bare Si0.5Ge0.5(100), with buckled dimers (p(2×2)) versus amorphous SiO2 with 4.1 OH per nm², initial uptake of GeH4 with no inhibitor, partial pressure of the precursor: 10 Pa by transition-state theory on HSE06-D3(BJ)//r2SCAN+rVV10 (no better than guessing on published processes) (remark: r2SCAN+rVV10 missed its lab check on sticking probabilities; first steps on ideal surfaces, not a film's selectivity; one patch of a glass that a learned potential made; the reference surface relaxed to a lower form; the slab has a lower form; this approach missed its lab check on selectivity; uptake on bare SiGe may be too low) => log10 of the uptake rate on bare SiGe over that on SiO2 (400 °C) 11.5